formula	space group	system	method	remark	result
tetragonal Mg₂LaSi₂	#139	silicon-site arsenic (As_Si), doped with 6.25% arsenic	DFT (PBEsol)	-	N(E) within ~0.4 eV of E_F 0.419 states/eV per atom
CaAlSiH	P3m1	(11-20) surface, 6.2 Å film	DFT (r2SCAN)	-	surface energy per unit area 1.05 J/m2
monoclinic Mo₃SiGe₅	#5	-	hybrid DFT (HSE06)	-	median ħω of optical transitions 2.814 eV
cubic Ir₇Zn	#225	neutral carbon in an interstitial position (Cᵢ), periodic cell with 32 atoms	rev-vdW-DF2	doubtful	N(E) within ~0.4 eV of E_F 0.775 states/eV per atom
YCu6Ga6	C2/m	neutral Ga vacancy (site 2 of 3), 26-atom cell	DFT (r2SCAN)	-	mean outward displacement of first-shell atoms from the defect site -0.040 angstrom; largest host-atom relaxation distance 0.154 angstrom
YFe4Sn6	-	(001) film, about 9 Å thick (on the ordered crystal's own axes)	DFT-LDA	-	E_vac − E_F 4.72 eV
monoclinic HfSn₃O₈	#8	tin-site niobium (Nb_Sn) (site 1 of 3), substitution level 1/9	DFT (r2SCAN)	-	unit-cell edge length a 15.22 angstrom; b 3.209 angstrom; c lattice constant 10.69 angstrom; average distance from the dopant site to its 6 nearest neighbors 2.038 angstrom; relative change in mean atomic volume 0.728 %
triclinic BaBi₂F₁₂	#2	neutral vacancy on the fluorine sublattice (V_F) (site 5 of 6), periodic cell with 30 atoms	HSE06+D3(BJ)	-	total spin moment per cell 1 Bohr magnetons; largest atomic spin magnetic moment 0.223 Bohr magnetons
tetragonal Ti₃RuPd₄	#123	palladium-site platinum (Pt_Pd) (next to 8 Pd, 1 Ru and 5 Ti), substitution level 1/16	r2SCAN+SOC	doubtful: it includes the strain energy of another functional's geometry	energy of substitution -0.52 eV
rhombohedral TaVMoC₂	#160	neutral antisite molybdenum on the vanadium sublattice (Mo_V), periodic cell with 35 atoms	DFT (r2SCAN)	-	N(E) within ~0.4 eV of E_F 0.579 states/eV per atom
A15 Ta3Au	Pm-3n	Mn substituting for Au, 1 in 8	DFT (r2SCAN)	-	unit-cell edge length a 5.194 angstrom; average distance from the dopant site to its 12 nearest neighbors 2.820 angstrom; relative change in mean atomic volume -0.961 %
tetragonal In₅NAs₄	#82	neutral hydrogen in an interstitial position (Hᵢ), pure-element reservoirs, 30-atom supercell	PET-OMat-S (machine-learned potential)	-	formation energy -0.05 eV